We ran LDA on the point defect Al_{Cu} in hcp Cu in P6_3/mmc, hexagonal (+1.5% (0001) epitaxial strain, dopant fraction 1/36) (remark: doubtful) and found that its density of states within about 0.4 eV of the Fermi level is 0.316 states/eV per atom.

We ran HSE06 on the neutral point defect C_{N} (site 3 of 7) in Mo5Nb3CN7 in Pm, monoclinic (32-atom simulation cell, with respect to the elemental phases) (remark: doubtful: it includes the strain energy of another functional's geometry) and found that its defect formation energy is 0.8 eV.